Computed values

The (131) surface of MgSc5N6 (space group C2/m) was studied in DFT-r2SCAN, where its work function equals 4.5 eV.
The (123̄0) surface plane of InAu₃Ag₃ (space group P6₃/m) was studied in DFT-r2SCAN, where its work function equals 4.6 eV.